DFT results

r2SCAN predicts that HfTaO3N (space group P21) has an electrons per atom (filled shells, N 2p) of 4.2 and a band centre from the valence band top (filled shells, N 2p) of -1.80 eV.
r2SCAN gives orthorhombic CaMn2PN (space group Cmcm, orthorhombic) a shear modulus of 67.8 GPa, a Young's modulus of 155 GPa, a Poisson ratio of 0.14, a density of 4.46 g/cm³, a hydrostatic bulk modulus of 71.0 GPa and a universal anisotropy index of 0.17.